the reactant complex of the gas-phase insertion SiH2Cl2 + SiH2 → SiH2ClSiH2Cl, singlet by PW6B95-D3(BJ)//ωB97X-D3(BJ) (remark: not checked against measurements) -> H − H(separated reactants) at 298 K -93.6 kJ/mol
the aqueous cleavage of the Si-N bond of Si(OH)3-NHSiH3 (a cluster model of silicon nitride) by H3PO4, 3 further explicit waters, etchant at 1 mol/L, associative path by ωB97M-V/SMD//B3LYP-D4 (remark: this method missed its lab check) -> ΔE_elec of the reactant complex vs. separated reactants -51.4 kJ/mol, electronic energy of transition state 1 (silicon–oxygen bond formation) referenced to the infinitely separated reactants -36.5 kJ/mol, ΔE_el(separated reactants → intermediate adduct) -80.9 kJ/mol, ΔE(TS2, Si–N cleavage) relative to separated reactants -54.2 kJ/mol, electronic energy of the product complex relative to the isolated reactants -109.3 kJ/mol
loss of one H atom from adsorbed CH2C(O)CHNCH2O to the Cu(111) surface, leaving CH2C(O)CHNCHO* and H* by rev-vdW-DF2 (remark: not checked against measurements) -> reaction energy with each species adsorbed separately -0.04 eV
the gas-phase dissociation Ni(CO)2(N2) → Ni(CO)(N2) + CO by B2GP-PLYP-D3(BJ)//ωB97X-D3(BJ) (remark: not checked against measurements) -> dissociation energy at 0 K 1.70 eV
clean In2O3(111) surface of the bixbyite phase, reaction InCl3* + CO(g) → InCl3(CO)* at a top In atom (originally bonded to 5 O), 1.78 nm² supercell by rev-vdW-DF2//r2SCAN+rVV10 (remark: not checked against measurements; a state may be metastable; the last uptake includes an O atom's return to its site) -> ligand uptake energy (negative = exothermic) 0.14 eV
the gas-phase reaction SiH2Br2 → SiHBr + HBr by transition-state theory on CCSD(T)//ωB97M-V with Lindemann falloff (remark: the same calculation in ωB97M-V missed its lab check on main-group rates) -> log10(k/s⁻¹) at 300 °C and 100 Pa N2 -11.2
OH-terminated hexagonal La2O3(0001) at a coverage of 10.0 OH nm⁻², full inhibitor layer of butanethiol (bound by BuSH + OH* → C4H9S* + H2O), A = 1.20 nm², θ = 5.8 molecules nm⁻² by rev-vdW-DF2//r2SCAN+rVV10 (remark: r2SCAN+rVV10 missed its lab check on layers' densities and losses; the slab has a lower form) -> mean ΔE_rxn per molecule -0.07 eV, reaction energy of re-inserting the least stable molecule into the layer 0.04 eV
reaction of adsorbed cyclo[CCH2CH2CH(O)CHCH2CH2CH] with adsorbed O to adsorbed cyclo[CCH(O)CH2CH2CCHCH2CH2] and OH on Rh(211) by harmonic transition-state theory on optB88-vdW//rev-vdW-DF2 (remark: the same calculation in rev-vdW-DF2 missed its lab check on barriers) -> log10 k_fwd (s⁻¹ per site, unit coverages) at 200 °C -3.1, log10 k_fwd (s⁻¹ per site, unit coverages) at 300 °C -0.2, log10 k_fwd (s⁻¹ per site, unit coverages) at 400 °C 1.8, lg(k_rev/s⁻¹) at 300 °C, site-normalised, unit coverages -3.0
surface reaction Si(CH3)(OC(CH3)(CHC(CH3)(O)))(ads) → SiOC(CH3)(CHC(CH3)(O))(ads) + CH3(ads) on Ni(111) by harmonic transition-state theory on RPBE//rev-vdW-DF2 -> 200 °C forward rate constant, log10(k/s⁻¹) -2.1, 300 °C forward rate constant, log10(k/s⁻¹) 0.6, 400 °C forward rate constant, log10(k/s⁻¹) 2.4, lg(k_rev/s⁻¹) at 300 °C, site-normalised, unit coverages 7.9
NH3 adsorbed on a free sheet of graphene, coverage 0.77 per nm², intact by RPBE-D3//r2SCAN+rVV10 -> E_slab+ads − E_slab − E_ads,free -0.14 eV
Fe (Im-3m), sheared along [100] on (001), cell otherwise free to relax by RPBE (remark: functionals differ widely for this metal) -> shear force per unit deformed area at 15.8% shear strain 12.7 GPa, shear force per unit deformed area at 16.3% shear strain 12.7 GPa, shear force per unit deformed area at 16.6% shear strain 12.7 GPa, shear force per unit deformed area at 17.1% shear strain 12.3 GPa
reaction [Pb(HO2)(H2O)5]⁺ ⇌ [Pb(HO2)(OH)(H2O)2] + 2 H2O + H⁺ in aqueous solution, ligand, in any protonation state: peroxide by ωB97M-V/SMD//B3LYP-D4 with 12 explicit outer waters (remark: this method missed its lab check; the method's mean absolute error on like measurements is 1.6 log units) -> acidity constant pK_a at 25 °C 8.4, standard free energy of reaction (ΔG°_r, 25 °C) 48.0 kJ/mol
single-silanol-terminated (101) surface of α-cristobalite SiO2 with a hydroxyl density of 4.9 nm⁻², etch step (*O)3SiF + HCl(g) + H2O(g) → (*O)2SiClF + *OH + H2O(g) (HCl breaking the Si-O back bond, with H2O as the proton's relay), cell area 1.63 nm² by r2SCAN+rVV10 (remark: this method missed its lab check on barriers; a better way to the gas may need less; a lower adsorbed state, with the proton already passed, may exist) -> overall barrier height (greatest energy of any state above any preceding one, desorption steps included) 1.93 eV
GaP (F-43m), shear displacement of 1/2[1-10] across the (111) slip plane, shuffle set by LDA on r2SCAN geometries (remark: not checked against measurements) -> unstable stacking energy, atoms relaxed laterally as well as along the fault normal 1313 mJ/m²
bare Mo(110) slab, reaction Mo(CO)6 → Mo(CO)5* + CO* at a full inhibitor layer of hexafluoroacetylacetone (enol) (bound by Hhfac → C5HO2F6* + ½ H2; 2.6 per nm²), 1.54 nm² supercell, gas pressure 10 Pa by transition-state theory on r2SCAN+rVV10 (remark: not checked against measurements; from a constrained structure, not a true saddle; the inhibitors move aside, over an unknown barrier; the top may be a constrained point on the way into the layer; with estimated vibrations) -> activation energy for reaction out of the adsorbed state from the Arrhenius equation at 250 °C 3.30 eV, log10 of the forward prefactor in s⁻¹ at 250 °C, with the adsorbed state as the initial state 10.8, log10 of the rate constant from the adsorbed state in s⁻¹ at 250 °C -21.0, decadic logarithm of the reverse reaction rate constant, k in s⁻¹, at 250 °C -8.2, log10 γ (γ = reaction probability per collision) at 250 °C -33.8
reaction TiCpCl3(g) + 7/2 SiH4(g) → TiSi2(s) + 3/2 SiCl2(g) + 5/2 C2H4(g) + 9/2 H2(g) by rev-vdW-DF2 (remark: this method missed its lab check, putting depositions too far uphill) -> ΔE_el for the reaction 2.36 eV, free energy change of the reaction at 200 °C, 1 bar of each gas -0.13 eV, free energy change of the reaction at 300 °C, 1 bar of each gas -0.66 eV, free energy change of the reaction at 400 °C, 1 bar of each gas -1.19 eV
InGaZnO4 (P2/m), V_O-V_O complex, cation-ordered structure, O site coordinated by 1 Ga + 3 In (mean distance 2.15 Å) and O site coordinated by 1 Ga + 3 In (mean distance 2.15 Å), total magnetic moment 1 μB for q = +3 and 0 μB for q = +2 by HISS (remark: one charge is never the lowest (negative U); an unsure charge correction; such values missed their lab check) -> classical (Franck-Condon) emission energy for radiative electron capture at charge +3 0.89 eV, vertical absorption energy for exciting an electron from the defect at charge +2 to the conduction band 3.16 eV, E_em for hole capture at q = +2 (vertical, if radiative) 0.88 eV, vertical absorption energy for exciting a valence band electron to the defect at charge +3 3.15 eV
Al(CH3)2I* → Al(CH3)2* + I* step on the Al-terminated γ-TiAl(110) slab by harmonic transition-state theory on rev-vdW-DF2 (remark: this method missed its lab check on barriers; no saddle, as the path falls straight to the products; a reactant or product has no intact minimum; further bonds break past the saddle) -> lg(k_rev/s⁻¹) at 300 °C, site-normalised, unit coverages 12.3
SiH2⁺ + CF3 + 2e⁻ channel in electron ionization of gas-phase SiH2(CF3) by ωB97M-V//ωB97X-D3(BJ) (remark: not checked against measurements) -> thermodynamic threshold (T = 0 K) 11.61 eV
post-reactive complex for Al(CH3)3 + BH3 → AlH(CH3)2 + BH2CH3 (ligand exchange, gas phase), in the singlet electronic state by ωB97X-D3(BJ) -> S − S(separated reactants) at 298 K and 1 bar -151.9 J/(mol K), Al–B bond length (additional bond between the reactants) 2.19 Å, MBO of the extra Al–B bond between the two reactants 0.34, Al–H bond length (additional bond between the reactants) 1.75 Å, MBO of the extra Al–H bond between the two reactants 0.43, net Hirshfeld charge on the first reactant moiety 0.15 e
Ga dangling-bond centre with two As and one O neighbours near the interface of Al2O3 and cation-terminated In0.5Ga0.5As(001), 0.5 Å into the In0.5Ga0.5As from interface 1, the upper cation-terminated (001) face of In0.5Ga0.5As against Al2O3, total charge +1, reaction: Ga-H + H in a bond of the channel → bare Ga + H2 by r2SCAN (remark: one path at one site in one model; the bonds that change differ from those named; the reactants have a lower arrangement; the products have a lower arrangement; not checked against measurements) -> reaction energy (negative = exothermic) -0.31 eV
the gas-phase ion-pair formation e⁻ + TaF2Cl3 → TaFCl3⁺ + F⁻ + e⁻ by ωB97M-V//ωB97X-D3(BJ) (remark: not checked against measurements) -> thermodynamic threshold (T = 0 K) 9.50 eV
isolated neutral He–Be diatomic system, ΔE = E_pair − ΣE_atom, lowest electronic state identified by scalar-relativistic MP2 (remark: not checked against measurements) -> interaction energy ΔE_int at 0.25 Å 182.0 eV, interaction energy ΔE_int at 0.3 Å 132.2 eV, interaction energy ΔE_int at 0.35 Å 98.02 eV, interaction energy ΔE_int at 0.4 Å 73.54 eV, interaction energy ΔE_int at 0.45 Å 55.60 eV, interaction energy ΔE_int at 0.5 Å 42.31 eV
amorphous In-Ga oxide (In:Ga = 1:1), Ga atom (bonded to 5 O; 3.48 Å from the defect) at an O vacancy holding one H (charge +1; as H on metal; the missing O was bonded to 2 In and 2 Ga; nearest metals In at 2.2 Å, Ga at 2.4 Å, Ga at 2.4 Å, In at 2.8 Å and Ga at 3.4 Å) by r2SCAN (remark: such values missed their lab check; a learned potential made the glass) -> nuclear quadrupole coupling constant C_Q of ⁷¹Ga 28.2 MHz, electric field gradient asymmetry parameter 0.30
bare W(110) slab, reaction [C4H3N]H* + HfCp(NMe2)3 → [C4H3N]Hf(C5H5)(NMe2)2* + HNMe2 (HfCp(NMe2)3 = (cyclopentadienyl)tris(dimethylamido)hafnium) at a full inhibitor layer of pyrrole (bound by pyrrole → C4H4N* + ½ H2; 4.7 per nm²), less one molecule per cell,, surface cell area 1.48 nm² by optB88-vdW//r2SCAN+rVV10 (remark: not checked against measurements; from a constrained structure, not a true saddle) -> transition-state energy relative to the separated reactants -0.50 eV, energy barrier with respect to the adsorbed state 0.82 eV
indium-doped Hf0.5Zr0.5O2 in the polar Pca2_1 phase, In on 12.5% of cation sites with compensating V_O on 3.12% of O sites, σ = 0, Hf14Zr14In4O62 SQS (one configuration), homogeneous P reversal through Pbcm, O anions traversing the metal planes by r2SCAN (remark: the same calculation in r2SCAN+rVV10 missed its lab check; real films switch at far lower fields) -> forward-switching intrinsic E_c, from the steepest gradient of the energy–polarization path 19.3 MV/cm, intrinsic coercive field for backward switching, from the steepest slope of the energy path 20.8 MV/cm
bare W(110) as against amorphous SiO2 with 4.1 × 10¹⁴ OH/cm², initial uptake of (cyclopentadienyl)tris(dimethylamido)hafnium after the inhibitor acetic acid (100 Pa; a full layer wherever it stays), precursor partial pressure 10 Pa by transition-state theory on r2SCAN+rVV10 (no better than guessing on published processes) (remark: this method missed its lab check on sticking probabilities; first steps on ideal surfaces, not a film's selectivity; one patch of a glass that a learned potential made; the slab has a lower form; this approach missed its lab check on selectivity; uptake on SiO2 may be too low; uptake on W(110) is rough) -> log10[uptake rate on W(110) / uptake rate on SiO2] at 150 °C -43.0, log10[uptake rate on W(110) / uptake rate on SiO2] at 250 °C -35.2
gas-phase reaction ZrCl3(NiPr2) → ZrHCl3 + iPrN=CMe2 by PBE0-D3(BJ) -> transition-state imaginary wavenumber (magnitude) 107 cm-1, TS C-H bond distance (cleaving bond) 2.111 Å, TS Zr-N bond distance (cleaving bond) 2.312 Å, d_TS(Zr-H), forming bond 1.875 Å
a-In-Zn-O (cation ratio In:Zn = 2:1), O atom (bonded to 2 In and 1 Zn; to 2 In and 2 Zn without the defect; 2.07 Å from the defect) at interstitial H (charge +1; as a hydroxyl; nearest metals In at 2.6 Å, In at 2.6 Å, Zn at 2.7 Å, Zn at 2.8 Å and Zn at 3.0 Å) by HSE06 on r2SCAN geometries (remark: such values missed their lab check; a learned potential made the glass; includes a lasting rearrangement of the glass) -> electric quadrupole coupling constant C_Q of the O-17 nucleus 3.32 MHz
gas-phase reaction CH3NC(CH3)NCH2 → CH3NCCH2 + CH2NH by RPBE//PBE0-D3(BJ) (remark: not checked against measurements) -> enthalpy change for the reaction at 298 K 90.2 kJ/mol
near-interface H_i at the GaN(0001)/Al2SiO5 interface, 5.1 Å into the GaN from interface 2, the N face, (000-1), of GaN against Al2SiO5, bonded to 1 Ga + 1 N at charge +1, bonded to 3 Ga at charge -1 by HSE06 (remark: one site in one model; one charge is only metastable; this method missed its lab check) -> energy of the +1/0 transition level relative to the valence-band edge of GaN 3.64 eV, CTL (+1/0) depth below the GaN CBM -0.43 eV, Fermi level above the amorphous Al2SiO5 VBM at which charge states +1 and 0 have equal formation energy 4.59 eV, (+1/0) charge transition level below the CBM of amorphous Al2SiO5 1.13 eV
gaseous NbF3⁻, doublet, anion of: niobium trifluoride by ωB97X-D3(BJ) (remark: a ground state's spin is unsure) -> ZPE 0.128 eV